Calculated properties

## gaseous Co(CO)(NO)(OH2), name: aqua(carbonyl)(nitrosyl)cobalt
G0W0@ωB97X-D3(BJ)//ωB97X-D3(BJ) results
remark: not checked against measurements; spin-contaminated
binding energy of occupied level 19, counted from the highest, with levels of like energy grouped: 33.5 eV
binding energy of occupied level 20, counted from the highest, with levels of like energy grouped: 34.5 eV

## gaseous Ni(CO)2(NMe3), name: dicarbonyl(trimethylamine)nickel
G0W0@ωB97X-D3(BJ)//ωB97X-D3(BJ) results
remark: not checked against measurements
binding energy of occupied level 19, counted from the highest, with levels of like energy grouped: 29.5 eV
binding energy of occupied level 20, counted from the highest, with levels of like energy grouped: 33.7 eV

## gaseous InCl2(NMe3), name: dichloro(trimethylamine)indium
G0W0@ωB97X-D3(BJ)//ωB97X-D3(BJ) results
remark: not checked against measurements
binding energy of occupied level 19, counted from the highest, with levels of like energy grouped: 24.1 eV
binding energy of occupied level 20, counted from the highest, with levels of like energy grouped: 24.6 eV
binding energy of occupied level 21, counted from the highest, with levels of like energy grouped: 24.6 eV
binding energy of occupied level 22, counted from the highest, with levels of like energy grouped: 24.6 eV
binding energy of occupied level 23, counted from the highest, with levels of like energy grouped: 24.7 eV
binding energy of occupied level 24, counted from the highest, with levels of like energy grouped: 24.7 eV